DFT results

Within DFT (PBEsol), Pb3CdS2Se2 [R-3m] is found to have an elastic Debye temperature θD of 199.4 K. La₂PTe [Pmmn, No. 59] was studied in PET-OMAD-S (machine-learned potential), where its elastic Debye temperature θD equals 222.1 K. AlGaBa [P6̄m2, No. 187] was studied in DFT (PBEsol), where its elastic Debye temperature θD equals 257.6 K. Within DFT (PBEsol), SrCuNiF6 [C2] is found to have an elastic Debye temperature θD of 325.1 K. Ba3La3AsP2Se3 [Cm] was studied in hybrid DFT (HSE06), where its elastic Debye temperature θD equals 258.6 K. Within DFT (PBEsol), Al₆Cu₂NiPt [Cm, No. 8] is found to have an elastic Debye temperature θD of 488.4 K. Within DFT (PBEsol), MnCo2 [Cmcm] is found to have an elastic Debye temperature θD of 639.0 K. Within DFT (PBEsol), CuPtSb [Cmce] is found to have an elastic Debye temperature θD of 241.6 K.